{"formula": "C5H4CoNO3P", "sg": "P21/c", "xc": "r2SCAN+rVV10 shifted to the HSE06 gap", "refractive index at 589 nm in a direction 50° from the a axis": 1.61, "n (λ = 589 nm, E at 22° to c)": 1.84, "refractive index for 589 nm light polarised parallel to the b-axis": 1.86}
{"formula": "RbCoNpS3", "sg": "P21/m", "xc": "r2SCAN+rVV10 shifted to the HSE06 gap", "n (λ = 589 nm, E at 35° to c)": 2.41, "refractive index at 589 nm in a direction 29° from the a axis": 2.32, "n(589 nm) at 28° from the b axis": 2.44}
{"formula": "La2CoPtO6", "sg": "P21/c", "xc": "r2SCAN+U shifted to the HSE06 gap", "n (λ = 589 nm, E at 17° to c)": 2.44, "refractive index at 589 nm in a direction 52° from the a axis": 2.45, "refractive index for 589 nm light polarised parallel to the b-axis": 2.46}
{"formula": "(NH4)3Ga2(PO4)3", "sg": "C2/c", "xc": "r2SCAN shifted to the HSE06 gap", "n (λ = 589 nm, E at 9° to c)": 1.59, "RI at 589 nm (almost normal to the bc plane)": 1.60, "refractive index for 589 nm light polarised parallel to the b-axis": 1.61}
{"formula": "double perovskite Sr2HoSbO6", "xc": "r2SCAN shifted to the HSE06 gap", "refractive index at 589 nm nearly normal to the ab plane": 1.89, "refractive index for 589 nm light polarised parallel to the b-axis": 1.90, "refractive index at 589 nm in a direction 4° from the a axis": 1.90}
{"formula": "KHgF2", "sg": "Pm, monoclinic", "xc": "r2SCAN shifted to the HSE06 gap", "n (λ = 589 nm, E at 28° to c)": 1.57, "refractive index for 589 nm light polarised parallel to the b-axis": 1.63, "refractive index at 589 nm in a direction 40° from the a axis": 1.84}
{"formula": "NaHf2VF11", "sg": "C2/m", "xc": "r2SCAN+U shifted to the HSE06 gap", "n_c(589 nm)": 1.48, "refractive index for 589 nm light polarised parallel to the b-axis": 1.50, "refractive index at 589 nm normal to the bc plane": 1.53}
{"formula": "CuNBr", "sg": "P2_1/c, monoclinic", "xc": "r2SCAN+rVV10 shifted to the HSE06 gap", "refractive index at 589 nm in a direction 25° from the a axis": 1.95, "refractive index for 589 nm light polarised parallel to the b-axis": 1.97, "n (λ = 589 nm, E at 25° to c)": 1.99}
{"formula": "Ac2HgPuO8", "sg": "P2/m, monoclinic", "xc": "r2SCAN shifted to the HSE06 gap", "n_c(589 nm)": 2.45, "refractive index for 589 nm light polarised parallel to the b-axis": 2.55, "refractive index at 589 nm normal to the bc plane": 2.90}
{"formula": "AgCd2GaTe4", "sg": "I-42m, tetragonal", "xc": "r2SCAN+rVV10 shifted to the HSE06 gap", "RI at 589 nm (polarization ⊥ c)": 3.28, "n_c(589 nm)": 3.22}
{"formula": "ZnSbO2Br", "sg": "P21/m", "xc": "r2SCAN+rVV10 shifted to the HSE06 gap", "refractive index for 589 nm light polarised parallel to the b-axis": 2.13, "n (λ = 589 nm, E at 34° to c)": 2.15, "refractive index at 589 nm in a direction 35° from the a axis": 2.19}
{"formula": "NiMn2O8", "sg": "P-3, trigonal", "xc": "r2SCAN+U+rVV10 shifted to the HSE06 gap", "RI at 589 nm (polarization ⊥ c)": 2.89, "n_c(589 nm)": 2.85}
{"formula": "SrAuScTe3", "sg": "Pnma, orthorhombic", "xc": "r2SCAN+rVV10 shifted to the HSE06 gap", "refractive index at 589 nm for light polarized along a": 3.91, "refractive index for 589 nm light polarised parallel to the b-axis": 3.82, "n_c(589 nm)": 4.29}
{"formula": "YSc2IO8", "sg": "Cmmm, orthorhombic", "xc": "r2SCAN shifted to the HSE06 gap", "refractive index at 589 nm for light polarized along a": 1.92, "refractive index for 589 nm light polarised parallel to the b-axis": 1.99, "n_c(589 nm)": 2.04}
{"formula": "CaPb4Se5", "sg": "I4/mmm, tetragonal", "xc": "r2SCAN shifted to the HSE06 gap + spin-orbit coupling", "RI at 589 nm (polarization ⊥ c)": 5.04, "n_c(589 nm)": 4.50}
{"formula": "Tl3TcBr7", "sg": "Cm, monoclinic", "xc": "r2SCAN+rVV10 shifted to the HSE06 gap", "RI at 589 nm (almost normal to the bc plane)": 2.59, "refractive index for 589 nm light polarised parallel to the b-axis": 2.93, "n (λ = 589 nm, E at 6° to c)": 3.12}
{"formula": "Ba4Fe2WMoO12", "sg": "C2, monoclinic", "xc": "r2SCAN+U shifted to the HSE06 gap", "n (λ = 589 nm, E at 7° to c)": 1.69, "refractive index for 589 nm light polarised parallel to the b-axis": 2.44, "RI at 589 nm (almost normal to the bc plane)": 3.00}
{"formula": "Li3IrH6", "sg": "Pnma, orthorhombic", "xc": "r2SCAN shifted to the HSE06 gap", "refractive index at 589 nm for light polarized along a": 2.03, "refractive index for 589 nm light polarised parallel to the b-axis": 2.03, "n_c(589 nm)": 1.98}
{"formula": "MnSn2Cl6", "sg": "P4_2/mnm, tetragonal", "xc": "r2SCAN+U+rVV10 shifted to the HSE06 gap", "RI at 589 nm (polarization ⊥ c)": 2.17, "n_c(589 nm)": 2.18}
{"formula": "CuAuGa2O4", "sg": "P-6m2", "xc": "r2SCAN shifted to the HSE06 gap", "RI at 589 nm (polarization ⊥ c)": 2.65, "n_c(589 nm)": 2.22}
{"formula": "KCuZrSe3", "sg": "Cmcm, orthorhombic", "xc": "r2SCAN shifted to the HSE06 gap", "refractive index at 589 nm for light polarized along a": 3.86, "refractive index for 589 nm light polarised parallel to the b-axis": 2.70, "n_c(589 nm)": 3.77}
{"formula": "C7H4OCl2", "sg": "P2_1, monoclinic", "xc": "r2SCAN+rVV10 shifted to the HSE06 gap", "refractive index at 589 nm in a direction 29° from the a axis": 1.55, "refractive index for 589 nm light polarised parallel to the b-axis": 2.09, "n (λ = 589 nm, E at 26° to c)": 2.11}
{"formula": "RbAgTcF6", "sg": "P-31c, trigonal", "xc": "r2SCAN shifted to the HSE06 gap", "RI at 589 nm (polarization ⊥ c)": 1.64, "n_c(589 nm)": 1.63}
{"formula": "K2WCl4F2", "sg": "C2/m, monoclinic", "xc": "r2SCAN+U+rVV10 shifted to the HSE06 gap", "refractive index at 589 nm in a direction 49° from the a axis": 1.73, "n (λ = 589 nm, E at 38° to c)": 1.87, "index of refraction at 589 nm for light polarized almost perpendicular to the ac-plane": 1.92}